Computed values

formula	space group	system	method	result
cubic CuO₄Rh₂	-	-	DFT-PBE	net magnetic moment μ 0.14 μ_B/atom
Al₃Ga₃In₂N₈	Pm	-1% biaxial strain in the (100) plane	PET-OMAD-S (machine-learned potential)	V/N 11.9 Å^3/atom